Simulation summary

[vdW-DF3-opt1] (001) Au1 Cd1 Rb1 S2 surface in Pcca, t_film = 13.9 Å: VBM depth below vacuum = 3.76 eV
[TASK] cadmium(II) oxide, film with its surfaces parallel to the (10-10) planes, thickness ≈ 13 Å: VBM depth below vacuum = 5.42 eV
[r²SCAN+rVV10+SOC] Br1 Cl1 Zr1, neutral bromine-on-chlorine antisite defect in a sheet, 36-atom host supercell (remark: doubtful): VBM depth below vacuum = 4.15 eV
[HISS] (11-20) Be1 Mg1 Te4 Zn2 surface in P3m1, t_film = 6.4 Å: VBM depth below vacuum = 6.30 eV
[LDA] (100) Be1 S4 Zn3 surface in I-42m, t_film = 5.2 Å: VBM depth below vacuum = 6.28 eV
[HSE06] YScCS in P63mc, (11-20) surface, 7.1 Å film: VBM depth below vacuum = 4.02 eV
[PBEsol] (010) Ag2 Se3 Sn1 surface in Fdd2, t_film = 19.2 Å: VBM depth below vacuum = 5.33 eV
[r2SCAN] (10-10) Hg1 S2 Sn1 surface in P-3m1, t_film = 12.6 Å: VBM depth below vacuum = 5.54 eV
[r2SCAN] P2 Pd1 S6 in C2, freestanding sheet, 2L: VBM depth below vacuum = 6.37 eV
[rVV10] ordered AuBr0.5I0.5 in P4_2cm, freestanding sheet, 1L (remark: doubtful): VBM depth below vacuum = 4.98 eV
[HSE06] Fr2PtH2 in I4/mmm, (100) surface, 4.4 Å film: VBM depth below vacuum = 2.80 eV
[PBEsol] (100) Be1 Te3 Zn2 surface in Imm2, t_film = 4.2 Å: VBM depth below vacuum = 5.44 eV
[PBEsol] Se6 Sn2 Te1, neutral tin-on-selenium antisite defect (next to 1 Sn and 2 Te) in a sheet, 27-atom host supercell (remark: doubtful): VBM depth below vacuum = 5.50 eV
[r²SCAN+SOC] (110) antifluorite rubidium monoxide surface in Fm-3m, t_film = 14.2 Å: VBM depth below vacuum = 2.16 eV
[HSE06] (010) Ag1 I1 In2 Te3 surface in Cm, t_film = 8.9 Å: VBM depth below vacuum = 5.45 eV
[HSEsol] Cd1 Sb2 Sn1, film with its surfaces parallel to the (110) planes, thickness ≈ 14 Å: VBM depth below vacuum = 4.91 eV
[HSE06] (10-10) cesium hydride surface in P6_3/mmc, t_film = 11.2 Å: VBM depth below vacuum = 2.76 eV
[WC] (010) Cl4 Hg1 K2 surface in C2/m, t_film = 8.3 Å: VBM depth below vacuum = 6.28 eV
[HSE06] (11-20) Cd1 S2 Sn1 surface in P6_3mc, t_film = 9.9 Å: VBM depth below vacuum = 5.69 eV
[r²SCAN+D4] (100) Ca1 La2 N4 Th1 surface in I4/mmm, t_film = 10.2 Å: VBM depth below vacuum = 2.76 eV
[r2SCAN] Cu2MoSe4 in I-42m, sheet, 1 layer: VBM depth below vacuum = 5.44 eV
[PBEsol] (110) ordered PbS0.6Se0.4 surface in I4/mmm, t_film = 12.0 Å: VBM depth below vacuum = 4.39 eV
[r²SCAN+D3(BJ)] ordered Hf0.6Ti0.4S0.8Se1.2 in Cm, freestanding sheet, 1L: VBM depth below vacuum = 5.83 eV
[optB88-vdW] (11-20) Al1 Lu1 Mg1 O4 surface in R3m, t_film = 5.0 Å: VBM depth below vacuum = 5.37 eV